| formula | space group | system | theory | remark | result |
|---|---|---|---|---|---|
| ordered WS1.5Te0.5 | - | two-dimensional (2D) nanosheet | r2SCAN+rVV10 | doubtful | valence band maximum below the vacuum level 6.04 eV |
| GaIn2BP4 | Pm | neutral missing P atom (VP) (site 4 of 4), 32-atom cell, from the pure elements | LDA | doubtful: it includes the strain energy of another functional's geometry | formation energy 1.60 eV |
| Au2AsPO8 | C2 | - | GGA-PBEsol | - | hole effective mass mh* harmonically averaged over directions 2.303 m_0; isotropic shear modulus μ (Hill approximation) 14.78 GPa; polycrystalline Young's modulus (Hill) 37.66 GPa; highest Γ-point phonon frequency of the simulation cell 1007 cm⁻¹; enthalpy of mixing ΔH_mix from the C2/c end members AuPO4 and AuAsO4 4.889 meV/atom; Voigt-Reuss-Hill Poisson ratio ν_VRH 0.274 |
| GeBi2Te4 | R-3m | Nb atom occupying a Bi lattice site (NbBi), 1 in 8 | rev-vdW-DF2 | - | total spin moment per cell 1.993 Bohr magnetons; largest local spin magnetic moment μ_spin 1.254 Bohr magnetons |
| NiPt5Ge4 | Amm2 | neutral missing Pt atom (VPt) (site 1 of 3), 30-atom cell | HSE06 | - | electronic density of states near the Fermi level (within about 0.4 eV) 0.302 states/eV per atom |
| ZnBaCl4 | Pbcn | - | PET-OMat-S+D3(BJ) (machine-learned potential) | - | E_form -2.13 eV atom⁻¹ |
| Al5BN3As3 | P3m1 | O atom occupying a N lattice site (ON) (site 1 of 3), 1 in 12 | mBEEF | doubtful: it includes the strain energy of another functional's geometry | substitution energy E_sub -0.77 eV |
| InFeZr2 | P4/mmm | (110) surface plane, 4.4 Å film | HSE06 | doubtful | electronic density of states near the Fermi level (within about 0.2 eV) 0.403 states/eV per atom; largest local spin magnetic moment μ_spin 2.367 Bohr magnetons |